Crystal	System	Method	Remark	(1+/1-) CTL above the VBM [eV]	d(ET − EV)/dp, +1/-1 level [meV/GPa]	Pressure coefficient of the energy separation from the (+1/-1) level up to the CBM [meV/GPa]
baddeleyite-type hafnium(IV) oxide	As atom occupying an O lattice site, lowest-energy structure taken separately for each charge	DFT (r2SCAN)	not checked against measurements	2.74	-5	10